Calculated properties

With r²SCAN+rVV10 with HSE06 band edges, we obtain for C2221 Y3TaO7(010) on F-43m BN(110) a barrier height for holes going from Y₃TaO₇ to BN of 0.403 eV and a barrier height for electrons going from BN to Y₃TaO₇ of -0.324 eV.
Calculations on Al0.6875Ga0.3125N/GaN on GaN(10−10) with HSE06 + SOC yield a barrier height for electrons going from Al₀.₆₈₇₅Ga₀.₃₁₂₅N to GaN of -0.695 eV, a theoretical Eg(Al₀.₆₈₇₅Ga₀.₃₁₂₅N) of 4.28 eV and a theoretical Eg(GaN) of 3.22 eV.
Calculations on the tetragonal ZnCN₂(110)/tetragonal CuGaS₂(101) heterojunction with r²SCAN+rVV10 with HSE06 band edges yield a barrier height for holes going from ZnCN₂ to CuGaS₂ of -1.82 eV and a barrier height for electrons going from CuGaS₂ to ZnCN₂ of 0.919 eV.
Calculations on tetragonal SrHCl(001) deposited on cubic BaSnO₃(100), fit 2 with r²SCAN+rVV10 yield an ideal work of separation (W_sep) of 0.356 J/m^2, a shortest nearest-neighbour distance across the interface of 2.80 Å and a dipole-induced potential shift at the interface of -0.116 eV.
Calculations on the orthorhombic Cu₃Al(001)/cubic SrTiO₃(110) interface with r²SCAN+rVV10 with HSE06 band edges (remark: this method failed a lab check: a barrier's change between two metals on one substrate) yield a φBn of 0.0882 eV and a φBp of 3.25 eV.
Calculations on rhombohedral As(0001) deposited on cubic Cu(111) with r²SCAN+rVV10 yield an ideal work of separation (W_sep) of 1.39 J/m^2, a shortest nearest-neighbour distance across the interface of 2.34 Å and a contact potential difference V_CPD of -0.448 eV.
With HSE06 with r²SCAN's spin-orbit shift, we obtain for a PtS₂/MoSSe van der Waals heterostructure a theoretical Eg(MoSSe) of 1.94 eV and a theoretical Eg(PtS₂) of 2.62 eV.
Calculations on the interface between PtSb and a-SiO₂ with r2SCAN meta-GGA (remark: a learned potential made the glass) yield an effective work function of 4.43 eV, a vacuum work function of the separated metal slab of 4.46 eV and an unrelaxed Wad of 0.032 J/m^2.
With r2SCAN meta-GGA, we obtain for ZrTi₂Sb (P4₂/mmc, no. 131) a volumetric mass density of 6.61 g/cc, a formation energy with respect to competing phases of 166 meV per atom, an E_coh per atom of 4.81 eV atom⁻¹ and a DOS at EF of 1.11 per eV per atom.
With r²SCAN+rVV10 with HSE06 band edges, we obtain for P4/nmm PrSF(001) on Pa-3 SrN2O6(100) (remark: 4f levels left out) a barrier height for holes going from PrSF to SrN₂O₆ of 2.49 eV and a barrier height for electrons going from SrN₂O₆ to PrSF of -1.21 eV.
With r2SCAN meta-GGA, we obtain for SiO₂/HfO₂ (amorphous, oxide dipole layer with Ga/Zr = 75/25) (remark: a learned potential made the glass) a Vth change of 0.107 V, an added thickness of 2.22 Å and an energy per cation relative to the crystalline oxide of 0.355 eV.
With r²SCAN+rVV10, we obtain for an InOBr/GeSe van der Waals heterostructure an interlayer binding energy of 12.8 meV Å⁻², an interlayer separation of 3.40 Å and an interface dipole (ID) of -0.0522 eV.